Computed values

## PbSi5C6 [P3m1]
hybrid DFT (HSE06) results
computed bandgap: 0.81 eV

## In4Ga4P5As3 [Cm], Cm ordering, 58% unlike pairs
DFT (LDA) results
remark: doubtful: the gap is so narrow that the bands may be crossed or inverted
computed bandgap: 0.07 eV